revPBE run on PtCuAl4 in I422, (100) surface, 6.0 Å film (remark: doubtful: it includes the strain energy of another functional's geometry) finished: surface formation energy = 1.38 J m-2
AM05 run on InAlPSb in R3m, rhombohedral, neutral Al-on-Sb antisite, vs. pure elements, 28 atoms/cell (remark: doubtful: it includes the strain energy of another functional's geometry) finished: defect formation energy = 0.44 eV
LDA run on Cd2Sn2AsP3 in C2, monoclinic (remark: doubtful: the gap is so narrow that the bands may be inverted) finished: hole eff. mass (directional harmonic avg.) = 0.058 m_e
PET-OMAD-S (machine-learned potential) run on SnPbPCl in P2/m finished: elastic-constant Debye temperature TD = 197.3 K
PBEsol run on hafnium germanide (Hf3Ge2) in P4/mbm, tetragonal, Nb replacing Hf (4-fold site), 1/18 substitution finished: D(E) averaged from about 0.4 eV below to about 0.4 eV above EF = 0.607 states/eV per atom
HSE06 run on alpha-quartz GeO2(0001) surface, thickness t = 7.5 Å finished: VBM depth below vacuum = 9.49 eV
r2SCAN run on Ag2CO3 in P2_1/m, monoclinic finished: smallest interatomic separation = 1.288 Å
PET-MAD-S 1.6 (machine-learned potential) run on bcc K(001) surface, thickness t = 7.8 Å finished: surface formation energy = 0.13 J m-2 [experimental value: K (Im-3m): mean surface energy 0.12 J/m²]